DFT results

H_i point defect near the interface of a-Al2O3 on a-SiO2 (within amorphous Al2O3, 4.9 Å off interface 2, attached to 1 O in charge state q = +1, to 2 Al in charge state q = -1) was studied in DFT-HSE06 (remark: one site in one model; shallow levels aren't counted; includes a wider rearrangement of the stack), where its stable charge state at the a-Al2O3 VBM equals 1 e and its q(E_F = E_CBM), a-Al2O3 equals -1 e.